First-principles data

transition-state theory on rev-vdW-DF2//r2SCAN+rVV10 (no better than guessing on published processes) run on bare Ru(0001) versus amorphous Si3N4 with 4.3 F and 4.3 NH per nm², initial uptake of RuO4 with no inhibitor, precursor at 10 Pa (remark: this method missed its lab check on sticking probabilities; first steps on ideal surfaces, not a film's selectivity; one patch of a glass that a learned potential made; the slab has a lower form; this approach missed its lab check on selectivity; uptake on Ru(0001) may be too high; uptake on fluorinated Si3N4 may be too high) finished: log10 of the uptake rate on Ru(0001) over that on fluorinated Si3N4 (150 °C) = 11.6, log10 of the uptake rate on Ru(0001) over that on fluorinated Si3N4 (250 °C) = 10.2, log10 of the uptake rate on Ru(0001) over that on fluorinated Si3N4 (350 °C) = 9.9